Simulation summary

Task: estimate the HSE result for the (010) surface plane of monoclinic ZnHgBe2S4 (Cm, no. 8) (slab thickness = 3.7 Å).
Answer: mean distance to the nearest neighbour 2.099 Å, distance between the film's outermost nuclei 2.434 Å and shortest distance between two atoms 2.002 Å

Q: What does mBEEF give for monoclinic HfSc2MgN4 (P2/m, no. 10)?
A: The theoretical widest gap near the Fermi level is 0.258 eV and the theoretical gap between filled and empty levels is 0.258 eV.